compound, system, method, remark, quadrupole coupling C_Q of ¹⁷O [MHz]
melt-quenched amorphous InGaZnO₄ (quench rate 3 K/ps), "O atom (bonded to 1 In, 1 Ga and 2 Zn; 3.80 Å from the defect) at an O vacancy holding one H (charge +1; as H on metal; the missing O was bonded to 3 Ga; nearest metals Ga at 1.6 Å, Ga at 2.1 Å, Ga at 2.7 Å, Ga at 2.8 Å and In at 3.3 Å)", HSE06 on r2SCAN geometries, "such values missed their lab check; a learned potential made the glass; includes a lasting rearrangement of the glass; the sign means little, as η is near 1", -3.08